Simulation summary

| Crystal | System | Method | Remark | ¹⁷O C_Q [MHz] | Electric-field-gradient (EFG) asymmetry η |
|---|---|---|---|---|---|
| low-density a-InGaZnO4 model with ρ = 5.53 g·cm⁻³ | O atom (neighbours Zn at 1.88 Å (which has 2 O), Zn at 1.89 Å (4 O), In at 2.14 Å (5 O); 3.3 Å from the defect) at an O vacancy (charge 0; the missing O was bonded to 2 In, 1 Ga and 1 Zn; nearest metals Zn at 1.5 Å, Ga at 1.6 Å, In at 2.3 Å, In at 2.6 Å and Zn at 3.8 Å) | LAK on r2SCAN geometries | such values missed their lab check; a learned potential made the glass | 4.71 | 0.29 |